Computed values

Formula & Case & Functional & Remark & Log10 of the reaction probability per collision from the gas (300 °C, if the layer doesn't block it) \\
\hline
reaction Ru(EtCp)(dmpd)* → Ru(EtCp)* + dmpd* on Ru(10-15) precovered with 5.9 CO per nm² & 1.69 nm² cell, dmpd: 2,4-dimethylpentadienyl & harmonic transition-state theory on r2SCAN+rVV10//rev-vdW-DF2 & the same calculation in rev-vdW-DF2 missed its lab check on clean surfaces' barriers; the barrier may be too high, as the path starts above the reactants' lowest state; any barrier to entering the layer is left out; only an estimate, as no saddle converged; may be too fast, as any rise to the separated fragments isn't counted & 0.0 \\
MoF5* → MoF4* + F* on tetragonal MoSi2(112), Si-terminated, 6.5 CH3 nm⁻² precoverage & 1.24 nm² cell & harmonic transition-state theory on r2SCAN+rVV10//rev-vdW-DF2 & the same calculation in rev-vdW-DF2 missed its lab check on clean surfaces' barriers; the layer has a lower arrangement that the search missed; the saddle has no imaginary mode on a rigid slab; the surface itself rearranges; the layer rearranges into a higher form than its reference, and a lower one may exist; may include a further rebuilding of the surface; may be too fast, as any rise to the separated fragments isn't counted & -0.4 \\
SiH2I2* dissociation to SiHI2* + H* on the (10-12) face of Si-terminated NbSi2 carrying 7.8 CH3 per nm² & 1.53 nm² cell & harmonic transition-state theory on optB88-vdW//rev-vdW-DF2 & the same calculation in rev-vdW-DF2 missed its lab check on clean surfaces' barriers; the surface itself rearranges; the layer rearranges into a higher form than its reference, and a lower one may exist; may include a further rebuilding of the surface; any barrier to entering the layer is left out & -10.8 \\
the reaction Rh(CH2CHCHCH2)(Cp)* → Rh(CH2CHCCH2)(Cp)* + H* on Rh(211) precovered with 1.7 (Cp) per nm² & 1.78 nm² cell & harmonic transition-state theory on RPBE//rev-vdW-DF2 & the layer rearranges into a higher form than its reference, and a lower one may exist; the search may have missed a lower arrangement of the layer; may be too fast, as any rise to the separated fragments isn't counted & -17.9 \\
SiH2I2(ad) → SiH2I(ad) + I(ad) on Ni/Si-terminated NiSi(111) precovered with PF3 at 2.6 × 10¹⁴ cm⁻² & 1.16 nm² cell & harmonic transition-state theory on r2SCAN+rVV10//rev-vdW-DF2 & the same calculation in rev-vdW-DF2 missed its lab check on clean surfaces' barriers; the layer rearranges into a higher form than its reference, and a lower one may exist; any barrier to entering the layer is left out & -5.2 \\
AlCl3* → AlCl2* + Cl* on Al/Sc-terminated Al3Sc(111) with 3.0 Cp/nm² preadsorbed & 2.03 nm² cell & harmonic transition-state theory on rev-vdW-DF2 & this method missed its lab check on clean surfaces' barriers; the saddle has no imaginary mode on a rigid slab; the surface itself rearranges; may include a further rebuilding of the surface; may be too fast, as any rise to the separated fragments isn't counted & 0.0 \\
decomposition of SiH3N(CH3)2* to N(CH3)2* + SiH3* on C54-structured TiSi2(111) with Si termination and a precoverage of 10.3 Cl/nm² & 1.36 nm² cell & harmonic transition-state theory on optB88-vdW//rev-vdW-DF2 & the same calculation in rev-vdW-DF2 missed its lab check on clean surfaces' barriers; the layer has a lower arrangement that the search missed; the barrier may be too high, as the path starts above the reactants' lowest state; the surface itself rearranges; counts from the reactant's rearranged layer; the top may be too high, as its layer is in a higher form than the reactant's; may include a further rebuilding of the surface; DFT didn't follow the whole path; may be too fast, as any rise to the separated fragments isn't counted & -25.5 \\
reaction AlH3(N(CH3)3)* → AlH2(N(CH3)3)* + H* on Al-terminated Al3Ti(110) precovered with 3.6 CH3CH(CH3)O per nm² & 1.4 nm² cell & harmonic transition-state theory on RPBE//rev-vdW-DF2 & the layer rearranges into a higher form than its reference, and a lower one may exist; may be too fast, as any rise to the separated fragments isn't counted & -17.7 \\
the reaction Ir(acac)(CO)2* → Ir(CO)2* + acac* on Ir(211) precovered with 7.7 NH per nm² & 1.82 nm² cell, acac: acetylacetonate & harmonic transition-state theory on r2SCAN+rVV10//rev-vdW-DF2 & the same calculation in rev-vdW-DF2 missed its lab check on clean surfaces' barriers; may be too fast, as any rise to the separated fragments isn't counted & 0.0 \\
surface reaction SiH2Cl2* → SiH2Cl* + Cl* over Si-terminated NiSi2(111) with a preadsorbed Cl density of 8.7 per nm² & 1.15 nm² cell & harmonic transition-state theory on RPBE//rev-vdW-DF2 & the barrier may be too high, as the path starts above the reactants' lowest state; the surface itself rearranges; the layer rearranges into a higher form than its reference, and a lower one may exist & -45.7 \\
reaction Ni(Me-amd)2* → Ni(Me-amd)* + Me-amd* on Al/Ni-terminated NiAl(110) precovered with 5.5 C2H5 per nm² & 1.64 nm² cell, Me-amd: N,N'-dimethylacetamidinate & harmonic transition-state theory on optB88-vdW//rev-vdW-DF2 & the same calculation in rev-vdW-DF2 missed its lab check on clean surfaces' barriers; the barrier may be far too high, as the path may not begin at the reactant's lowest pose; counts from the reactant's rearranged layer; the top may be too high, as its layer is in a higher form than the reactant's; the search may have missed a lower arrangement of the layer; the barrier may be far too high, as the top wasn't joined to the reactant; getting through the layer probably has a higher barrier; no saddle, as the path falls straight to the products; may be too fast, as any rise to the separated fragments isn't counted & -12.3 \\
the reaction Al(CH3)3* → Al(CH3)2* + CH3* on Al/Rh-terminated RhAl(110) precovered with 11.9 F per nm² & 1.01 nm² cell & harmonic transition-state theory on rev-vdW-DF2 & this method missed its lab check on clean surfaces' barriers; the layer has a lower arrangement that the search missed; the saddle has no imaginary mode on a rigid slab; the surface itself rearranges; counts from the reactant's rearranged layer; may include a further rebuilding of the surface; may be too fast, as any rise to the separated fragments isn't counted & 0.0 \\